DFT (r2SCAN) gives LuInO3 (space group Pnma) an In 5p PDOS per atom integrated over occupied states of 0.7, a VBM-referenced center of mass of the occupied In 5p partial DOS of -3.00 eV, an O 2p PDOS per atom integrated over occupied states of 5.0 and a VBM-referenced center of mass of the occupied O 2p partial DOS of -1.87 eV.

r2SCAN+rVV10 predicts that AlI4 (space group P-1) has an Al 3p PDOS per atom integrated over occupied states of 1.7, an I 5p PDOS per atom integrated over occupied states of 5.2 and a VBM-referenced center of mass of the occupied I 5p partial DOS of -1.95 eV.

r2SCAN+rVV10 predicts that Ni2HfTe3 (space group P21/m) has a Te 5p PDOS per atom integrated over occupied states of 4.3 and an occupied Te 5p band center relative to the Fermi level of -3.24 eV.

r2SCAN+rVV10 gives RbAgPb2Br6 (space group R3) a Rb 4p PDOS per atom integrated over occupied states of 6.0, a VBM-referenced center of mass of the occupied Rb 4p partial DOS of -9.88 eV, an Ag 4d PDOS per atom integrated over occupied states of 9.9, a VBM-referenced center of mass of the occupied Ag 4d partial DOS of -1.85 eV, a Pb 6s PDOS per atom integrated over occupied states of 2.0 and a VBM-referenced center of mass of the occupied Pb 6s partial DOS of -6.80 eV.

DFT (r2SCAN) gives Co3Ni12Al (space group P4/mmm) a Co 3d PDOS per atom integrated over occupied states of 7.7, an occupied Co 3d band center relative to the Fermi level of -3.09 eV, a Ni 3d PDOS per atom integrated over occupied states of 8.8, an occupied Ni 3d band center relative to the Fermi level of -2.40 eV, an Al 3p PDOS per atom integrated over occupied states of 2.5 and an occupied Al 3p band center relative to the Fermi level of -4.46 eV.

r2SCAN+U predicts that BiCr2GeO8 (space group Cmmm) has a Bi 6s PDOS per atom integrated over occupied states of 1.0, an occupied Bi 6s band center relative to the Fermi level of -10.07 eV, a Bi 6p PDOS per atom integrated over occupied states of 1.1, an occupied Bi 6p band center relative to the Fermi level of -5.34 eV, a Cr 3d PDOS per atom integrated over occupied states of 4.0 and an occupied Cr 3d band center relative to the Fermi level of -2.80 eV.

r2SCAN+rVV10 gives Np(IO3)4 (space group P4_2/n) a Np 6d PDOS per atom integrated over occupied states of 1.3, a VBM-referenced center of mass of the occupied Np 6d partial DOS of -4.81 eV, a Np 5f PDOS per atom integrated over occupied states of 3.7, a VBM-referenced center of mass of the occupied Np 5f partial DOS of -0.60 eV, an I 5p PDOS per atom integrated over occupied states of 2.2 and a VBM-referenced center of mass of the occupied I 5p partial DOS of -5.99 eV.

DFT (r2SCAN) gives Pd4Si (space group P4/nbm) a Pd 4d PDOS per atom integrated over occupied states of 9.3, an occupied Pd 4d band center relative to the Fermi level of -2.96 eV, a Si 3p PDOS per atom integrated over occupied states of 2.5 and an occupied Si 3p band center relative to the Fermi level of -4.75 eV.

DFT (r2SCAN) gives Y5Pd2Ag (space group I4/mcm) an Y 4d PDOS per atom integrated over occupied states of 2.0, an occupied Y 4d band center relative to the Fermi level of -1.71 eV, a Pd 4d PDOS per atom integrated over occupied states of 9.2, an occupied Pd 4d band center relative to the Fermi level of -3.71 eV, an Ag 4d PDOS per atom integrated over occupied states of 9.7 and an occupied Ag 4d band center relative to the Fermi level of -5.05 eV.

DFT (r2SCAN) gives La2ScRh3Ge4 (space group P-4m2) a La 5d PDOS per atom integrated over occupied states of 2.1, an occupied La 5d band center relative to the Fermi level of -2.42 eV, a La 4f PDOS per atom integrated over occupied states of 0.2, an occupied La 4f band center relative to the Fermi level of -1.58 eV, a Sc 3d PDOS per atom integrated over occupied states of 1.8 and an occupied Sc 3d band center relative to the Fermi level of -1.74 eV.

r2SCAN+rVV10 predicts that WMo2Te4Se2 (space group P3m1) has a W 5d PDOS per atom integrated over occupied states of 4.9, a VBM-referenced center of mass of the occupied W 5d partial DOS of -3.24 eV, a Mo 4d PDOS per atom integrated over occupied states of 5.5, a VBM-referenced center of mass of the occupied Mo 4d partial DOS of -2.25 eV, a Te 5s PDOS per atom integrated over occupied states of 1.8 and a VBM-referenced center of mass of the occupied Te 5s partial DOS of -11.28 eV.

DFT (r2SCAN) predicts that Sr10Si6F (space group I-42m) has a Si 3p PDOS per atom integrated over occupied states of 4.1, an occupied Si 3p band center relative to the Fermi level of -1.21 eV, a F 2p PDOS per atom integrated over occupied states of 5.8 and an occupied F 2p band center relative to the Fermi level of -6.91 eV.

DFT (r2SCAN) predicts that HfTiCoCu (space group F-43m) has a Hf 5d PDOS per atom integrated over occupied states of 3.3, an occupied Hf 5d band center relative to the Fermi level of -2.48 eV, a Ti 3d PDOS per atom integrated over occupied states of 2.9, an occupied Ti 3d band center relative to the Fermi level of -1.88 eV, a Co 3d PDOS per atom integrated over occupied states of 7.7 and an occupied Co 3d band center relative to the Fermi level of -2.60 eV.

r2SCAN+U gives SnWF6 (space group C2/c) a F 2p PDOS per atom integrated over occupied states of 5.6 and a VBM-referenced center of mass of the occupied F 2p partial DOS of -5.24 eV.

r2SCAN+rVV10 predicts that KTlZrS3 (space group P2_1/m) has a K 3p PDOS per atom integrated over occupied states of 6.0, a VBM-referenced center of mass of the occupied K 3p partial DOS of -13.54 eV, a Tl 6s PDOS per atom integrated over occupied states of 1.8, a VBM-referenced center of mass of the occupied Tl 6s partial DOS of -4.29 eV, a Tl 6p PDOS per atom integrated over occupied states of 1.0 and a Zr 4d PDOS per atom integrated over occupied states of 2.6.

DFT (r2SCAN) predicts that La3Mg2Co2 (space group C2/m) has a La 5d PDOS per atom integrated over occupied states of 2.5, an occupied La 5d band center relative to the Fermi level of -1.47 eV, a La 4f PDOS per atom integrated over occupied states of 0.1, an occupied La 4f band center relative to the Fermi level of -1.16 eV, a Co 3d PDOS per atom integrated over occupied states of 7.8 and an occupied Co 3d band center relative to the Fermi level of -2.32 eV.

DFT (r2SCAN) gives Zr4MnBi2 (space group I4/mcm) a Bi 6p PDOS per atom integrated over occupied states of 3.7 and an occupied Bi 6p band center relative to the Fermi level of -2.66 eV.

r2SCAN+U gives Cu3(SeO3)2Cl2 (space group P-1) an O 2p PDOS per atom integrated over occupied states of 5.0 and a VBM-referenced center of mass of the occupied O 2p partial DOS of -3.45 eV.

DFT (r2SCAN) predicts that CuCoSe6 (space group P-1) has a Cu 3d PDOS per atom integrated over occupied states of 9.6, an occupied Cu 3d band center relative to the Fermi level of -3.00 eV, a Co 3d PDOS per atom integrated over occupied states of 7.8, an occupied Co 3d band center relative to the Fermi level of -2.25 eV, a Se 4p PDOS per atom integrated over occupied states of 4.2 and an occupied Se 4p band center relative to the Fermi level of -3.70 eV.

DFT (r2SCAN) predicts that Ni14AlSi (space group P4/mmm) has a Ni 3d PDOS per atom integrated over occupied states of 8.8, an occupied Ni 3d band center relative to the Fermi level of -2.31 eV, an Al 3p PDOS per atom integrated over occupied states of 2.5, an occupied Al 3p band center relative to the Fermi level of -4.50 eV, a Si 3p PDOS per atom integrated over occupied states of 3.1 and an occupied Si 3p band center relative to the Fermi level of -5.09 eV.

DFT (r2SCAN) predicts that La2Pt4AgSb3 (space group P-4m2) has a La 5d PDOS per atom integrated over occupied states of 2.1, an occupied La 5d band center relative to the Fermi level of -2.65 eV, a La 4f PDOS per atom integrated over occupied states of 0.2, an occupied La 4f band center relative to the Fermi level of -1.97 eV, a Pt 5d PDOS per atom integrated over occupied states of 9.1 and an occupied Pt 5d band center relative to the Fermi level of -3.52 eV.

DFT (r2SCAN) gives Li4(OH)3Cl (space group P21/m) an O 2p PDOS per atom integrated over occupied states of 5.3, a VBM-referenced center of mass of the occupied O 2p partial DOS of -1.54 eV, a H 1s PDOS per atom integrated over occupied states of 0.3, a VBM-referenced center of mass of the occupied H 1s partial DOS of -4.32 eV, a Cl 3p PDOS per atom integrated over occupied states of 5.7 and a VBM-referenced center of mass of the occupied Cl 3p partial DOS of -1.45 eV.

DFT (r2SCAN) gives YAu2Zn (space group R-3m) an Y 4d PDOS per atom integrated over occupied states of 2.3, an occupied Y 4d band center relative to the Fermi level of -2.88 eV, an Au 5d PDOS per atom integrated over occupied states of 9.7, an occupied Au 5d band center relative to the Fermi level of -5.03 eV, a Zn 3d PDOS per atom integrated over occupied states of 10 and an occupied Zn 3d band center relative to the Fermi level of -7.58 eV.

DFT (r2SCAN) gives LaNb2Ru2 (space group I4/mmm) a La 5d PDOS per atom integrated over occupied states of 2.1, an occupied La 5d band center relative to the Fermi level of -2.00 eV, a La 4f PDOS per atom integrated over occupied states of 0.2, an occupied La 4f band center relative to the Fermi level of -1.68 eV, a Nb 4d PDOS per atom integrated over occupied states of 4.1 and an occupied Nb 4d band center relative to the Fermi level of -2.31 eV.

r2SCAN+rVV10 gives C2H4N6O4 (space group P-1) a N 2p PDOS per atom integrated over occupied states of 3.0 and a VBM-referenced center of mass of the occupied N 2p partial DOS of -4.91 eV.

DFT (r2SCAN) gives Ca4NiZn3 (space group Pmm2) a Ni 3d PDOS per atom integrated over occupied states of 9.2, an occupied Ni 3d band center relative to the Fermi level of -1.41 eV, a Zn 3d PDOS per atom integrated over occupied states of 10 and an occupied Zn 3d band center relative to the Fermi level of -7.37 eV.

DFT (r2SCAN) predicts that La2Cd2SbPO2 (space group P4mm) has a La 5d PDOS per atom integrated over occupied states of 1.3, a VBM-referenced center of mass of the occupied La 5d partial DOS of -4.16 eV, a La 4f PDOS per atom integrated over occupied states of 0.2, a VBM-referenced center of mass of the occupied La 4f partial DOS of -3.26 eV, a Cd 4d PDOS per atom integrated over occupied states of 10 and a VBM-referenced center of mass of the occupied Cd 4d partial DOS of -9.38 eV.

DFT (r2SCAN) gives TbNi4B (space group P6/mmm) a Tb 5d PDOS per atom integrated over occupied states of 2.3, an occupied Tb 5d band center relative to the Fermi level of -3.04 eV, a Ni 3d PDOS per atom integrated over occupied states of 8.8, an occupied Ni 3d band center relative to the Fermi level of -2.16 eV, a B 2p PDOS per atom integrated over occupied states of 2.7 and an occupied B 2p band center relative to the Fermi level of -4.52 eV.

r2SCAN+rVV10 predicts that C8H14CuO12 (space group P21) has a Cu 3d PDOS per atom integrated over occupied states of 9.2, a VBM-referenced center of mass of the occupied Cu 3d partial DOS of -1.78 eV, a H 1s PDOS per atom integrated over occupied states of 0.5, a VBM-referenced center of mass of the occupied H 1s partial DOS of -6.21 eV, a C 2p PDOS per atom integrated over occupied states of 2.2 and a VBM-referenced center of mass of the occupied C 2p partial DOS of -5.61 eV.

DFT (r2SCAN) predicts that Ba3In2Ga2Ge4 (space group P-3m1) has a Ge 4p PDOS per atom integrated over occupied states of 3.3 and an occupied Ge 4p band center relative to the Fermi level of -2.66 eV.

DFT (r2SCAN) predicts that SrRhPtGe2 (space group P4/nmm) has a Rh 4d PDOS per atom integrated over occupied states of 8.4, an occupied Rh 4d band center relative to the Fermi level of -2.78 eV, a Pt 5d PDOS per atom integrated over occupied states of 9.1, an occupied Pt 5d band center relative to the Fermi level of -3.87 eV, a Ge 4s PDOS per atom integrated over occupied states of 1.5 and an occupied Ge 4s band center relative to the Fermi level of -9.01 eV.

DFT (r2SCAN) gives VCr (space group Imma) a V 3d PDOS per atom integrated over occupied states of 3.9, an occupied V 3d band center relative to the Fermi level of -1.59 eV, a Cr 3d PDOS per atom integrated over occupied states of 5.2 and an occupied Cr 3d band center relative to the Fermi level of -1.71 eV.